DFT results

Cd2SnPbP3As [P1] / rMS-RPBEl (remark: doubtful: it includes the strain energy of another functional's geometry) / energy of formation 0.0 eV/atom
Se$_{3}$Sn$_{2}$ [No. 166] / MS-B86bl (remark: doubtful: it includes the strain energy of another functional's geometry) / energy of formation -0.3 eV/atom
MoNbSe$_{6}$W [No. 156] / r2SCAN+rVV10 / energy of formation -0.8 eV/atom
Au$_{6}$BiSc [No. 123] / PBEsol / energy of formation -0.2 eV/atom